Compound	Symmetry	Case	Functional	Remark	Result	observed
Ra2ScSbO6	Fm-3m	selenium on the oxygen site (Se_O), x_Se = 16.7%	DD-RSH-CAM	-	calculated largest energy gap near the Fermi level 2.977 eV; calculated HOMO-LUMO gap 2.977 eV	-
BaSiSe3	C2/m	(001)-oriented surface, 10.7 Å slab	HSE	-	ionization potential 5.6 eV	-
ZrTi4N2	R-3m	iron on the titanium site (Fe_Ti) (site 2 of 2), 1 in every 16 substituted	DFT-LDA	-	D(E) averaged from about 0.4 eV below to about 0.4 eV above EF 0.925 states/eV per atom; near-EF spin polarization -3.82 %; total magnetization of the cell 1.378 μ_B; max. atomic spin moment ms 1.923 μ_B	-
NpAs2	P4/nmm	(100) surface, 5.9 Å film	DFT-LDA	-	work function φ 4.0 eV	-
CrGeO4	I4_1md	(100)-oriented surface, 9.3 Å slab	HSE03	-	max. atomic spin moment ms 2.433 μ_B	-
galena (lead sulphide)	Fm-3m	-	SCAN+rVV10	-	calculated band gap 0.6 eV	band gap 0.41 eV (direct)
In8Al	I4/mmm	-	HISS	-	calculated band gap 0.0 eV	-
CrPt9Ga2	P4/mmm	-	r2SCAN+rVV10	-	D(E) averaged from about 0.4 eV below to about 0.4 eV above EF 0.770 states/eV per atom; near-EF spin polarization 30.81 %; max. atomic spin moment ms 3.140 μ_B	-
LaPtBN	P4/nmm	-	r²SCAN	-	D(E) averaged from about 0.2 eV below to about 0.2 eV above EF 0.286 states/eV per atom	-
MnPdO4	P2_1/c	neutral oxygen vacancy defect (v_O) (next to 2 Mn and 1 Pd), supercell of 36 atoms	BEEF-vdW	-	total magnetization of the cell 0.000 μ_B; max. atomic spin moment ms 2.964 μ_B	-
Al4GaNP4	Imm2	-	PET-MAD-S 1.6 (machine-learned potential)	-	cell volume per atom 18 Å3/atom	-
ZrTeHI	R3m	-	DFT-LDA	-	lowest optical phonon frequency at Γ (imaginary shown as negative) 97.24 1/cm	-
IrNiO4	I4_1md	(110)-oriented surface, 6.6 Å slab	GGA-PBEsol	doubtful	max. atomic spin moment ms 0.216 μ_B	-
ordered HgAl2.5In1.5Sb4Te	Pm	-	sX-LDA	doubtful: it includes the strain energy of another functional's geometry	alloy formation enthalpy from the R3m parent compounds HgIn4Sb4Te and HgAl4Sb4Te 6.042 meV atom⁻¹	-
SrNiGe2	Cmcm	(001) surface, 6.3 Å film	DFT-LDA	-	D(E) averaged from about 0.2 eV below to about 0.2 eV above EF 0.705 states/eV per atom	-
Sc2V2O7	C2/m	sulfur on the oxygen site (S_O) (2-fold site), x_S = 3.57%	GGA-PBEsol	-	total magnetization of the cell 8 μ_B; max. atomic spin moment ms 0.816 μ_B	-
spinel MgV2O4	-	chromium on the magnesium site (Cr_Mg), 1 in every 4 substituted	r²SCAN	not the ground state	near-EF spin polarization 99.32 %; total magnetization of the cell 20 μ_B; max. atomic spin moment ms 3.067 μ_B	-
MgCd2S3	Cmc2_1	-	r2SCAN+D3(BJ)	-	calculated band gap 2.5 eV	-
Sc2Pt3Sn	P-3m1	-	SevenNet-l3i5 (machine-learned potential)	-	cell volume per atom 18 Å3/atom	-
rock salt zinc monoxide	Fm-3m	-	PBEsol+U	-	calculated largest energy gap near the Fermi level 1.243 eV; calculated HOMO-LUMO gap 1.243 eV	ZnO (phase not stated): band gap 3.4 eV (bulk, experimental value)
Ba2ZnIn	-	slab cut parallel to the (110) plane, roughly 14 Å in thickness, outermost Ba sites occupied by Ca	HSE03	-	D(E) averaged from about 0.2 eV below to about 0.2 eV above EF 0.701 states/eV per atom	-
FrK2As	Fm-3m	-	GGA-PBEsol	-	effective mass of electrons 0.08 mₑ	-
Zr6TiC7	C2/m	-	N12	-	D(E) averaged from about 0.4 eV below to about 0.4 eV above EF 0.175 states/eV per atom	-
Rb6BiAsS8	P-43m	-	HSE	-	volumetric mass density 3.273 g/cm3; ⟨dNN⟩ 2.691 Å; lattice parameter a 8.115 Å; mean nearest-neighbour (NN) distance of bismuth for a coordination number of 4 2.447 Å; mean nearest-neighbour (NN) distance of arsenic for a coordination number of 4 2.184 Å	-